r²SCAN+rVV10 gives Cs2Sn3Sb2S10 in P21/c a splitting of the top two valence bands of 0.00 eV. DFT (r2SCAN) predicts that Ti2O(PO4)2 in P-1, No. 2 has a splitting of the top two valence bands of 0.12 eV. DFT (r2SCAN) predicts that CsK(ClO4)2 in R-3m, No. 166 has a splitting of the top two valence bands of 0.00 eV. r²SCAN+rVV10 gives Ba3GeP4 in Pnma, No. 62 a splitting of the top two valence bands of 0.00 eV. r²SCAN+rVV10 predicts that La3NBr6 in Pbca, No. 61 has a splitting of the top two valence bands of 0.00 eV. r²SCAN+rVV10 gives Tl3BSe3 in P21/m, No. 11 a splitting of the top two valence bands of 0.21 eV. r²SCAN+rVV10 predicts that Al(NH3)2I3 in C2/m has a splitting of the top two valence bands of 0.43 eV. DFT (r2SCAN) predicts that K2BiInO4 in P2/m, No. 10 has a splitting of the top two valence bands of 1.48 eV.